DFT results

monoclinic Li3GaGeSe5 (space group Cc)
functional: r²SCAN+rVV10
volume: 23.3 Å3/atom

orthorhombic LaAs3O9 (space group C222_1)
functional: derived from HSE06, and from the study of self-trapping (r²SCAN, with the carrier's self-interaction removed), with any spin-orbit correction
calculated conduction band minimum relative to the small hole polaron level, with any spin-orbit correction to E_g: 2.43 eV

tetragonal BaIn2GeN4 (space group I-42m)
functional: HSE
calculated min. direct gap: 1.02 eV
calculated energy gap including spin-orbit interaction: 0.91 eV

orthorhombic W3Mo2O15 (space group Pnma)
functional: r²SCAN+U+rVV10
magnetic moment per atom: 0.00 Bohr magnetons per atom

L12-ordered CoNi3
functional: r²SCAN
shear modulus G: 92 GPa
elastic modulus: 241 GPa

orthorhombic CaLaSiO3N (011) surface (space group Pnma)
functional: r²SCAN
surface energy per unit area: 1.29 J/m^2

rhombohedral Os5Pd2 (space group R-3m)
functional: r²SCAN
calculated VBM–CBM gap: 0.00 eV

B3 beryllium selenide
functional: evGW0 from r²SCAN
E_g^dir (evGW₀): 6.54 eV
experiment: smallest direct gap 5.5 eV (zincblende, direct gap at zone centre)

tetragonal PaV2Si2C (101) surface (space group P4/mmm)
functional: GGA-PBEsol
work function: 4.32 eV

CaSc2O4 (space group Pnma), (001) surface
functional: G0W0 from r²SCAN, with the vacuum from r²SCAN
ionisation potential of the most stable crystal face from one-shot GW: 7.28 eV
electron affinity χ of the lowest-energy surface from G_0W_0: 1.21 eV

triclinic PbSn3Nb4O12F4 (space group P-1)
functional: r²SCAN+rVV10
E_form: -2.60 eV per atom

orthorhombic Ti5B6 (space group Cmmm)
functional: GGA-PBEsol
D_calc: 4.67 g/cm3
E_hull (compound itself excluded from the hull): 3 meV per atom
total DOS at the Fermi energy: 0.39 per eV per atom

cubic LaYCu6Ga4Rh4O24 (space group Fd-3)
functional: r²SCAN
K_0: 230 GPa

triclinic Pt8Ge5As3Se8 (001) surface (space group P1)
functional: the study of adsorption in HSE06 (starting from r²SCAN's structures)
hybrid-DFT (HSE06) adsorption energy for *H: -0.37 eV

hexagonal RbIrO3 (space group P6_3/mmc)
functional: r²SCAN
shear modulus G: 28 GPa
elastic modulus: 73 GPa

YNi2Si2 (space group I4/mmm)
functional: r²SCAN
shear modulus G: 78 GPa
elastic modulus: 199 GPa

triclinic AcBi12Sc11O36 (space group P1)
functional: r²SCAN
volume: 14.0 Å3/atom

Zr2Fe3Ni (space group P63/mmc), (21-30) surface
functional: r²SCAN
work function: 3.81 eV

Chevrel-phase TmMo6S8
functional: r²SCAN
volume: 18.0 Å3/atom

monoclinic Sc3Ta2S10 (space group C2/m)
functional: r²SCAN+D4
shear modulus G: 22 GPa
elastic modulus: 56 GPa

monoclinic La6AsS5 (space group C2/m)
functional: GGA-PBEsol
shear modulus G: 44 GPa
elastic modulus: 113 GPa

orthorhombic LiRhAl2 (space group Cmme)
functional: r²SCAN
shear modulus G: 77 GPa
elastic modulus: 193 GPa

rhombohedral Zr4As5 (space group R-3m)
functional: r²SCAN
D_calc: 5.93 g/cm3
cohesive energy of the solid: 5.18 eV per atom
total DOS at the Fermi energy: 0.242 per eV per atom

PbSc4S3 (space group I4/mmm)
functional: r²SCAN+rVV10
K_0: 91 GPa